HSE06 ΔSCF on r²SCAN geometries run on 4H-SiC in #186, titanium at the silicon position paired with chlorine at the carbon position, 4H polytype, charge +3, on the C site with 4 Si at 1.89 Å and the Si site with 4 C at 1.88 to 1.89 Å, atom: Cl with 3 Si at 2.29 to 2.30 Å and 1 Ti at 2.53 Å, part of the defect (remark: such values missed their lab check, which had only other elements) finished: core-level Cl 2p binding-energy shift (relative to Cl on C's site at charge +3) = -0.18 eV
HSE06 ΔSCF on r²SCAN geometries run on Cu2O in Pn-3m, Cl on O's site next to Cl on O's site, charge -2, atom: Cl with 6 Cu at 2.35 to 2.88 Å and 1 O at 2.86 Å, part of the defect (remark: such values missed their lab check, which had only other elements) finished: core-level Cl 2p binding-energy shift (relative to Cl on O's site at charge +1) = -4.79 eV